1. LaF3 (0001), ligand transfer F* + Al(C2H5)3 → C2H5* + AlF(C2H5)2, which hands C2H5 to a top La atom (originally bonded to 9 F), cell area 1.33 nm²: r2SCAN+rVV10 Bader charge of the reacting La atom at the transition state 2.30 e, Bader charge of the reacting F atom at the transition state -0.89 e, Bader charge of the reacting Al atom at the transition state 2.43 e, Bader charge of the reacting C atom at the transition state -0.49 e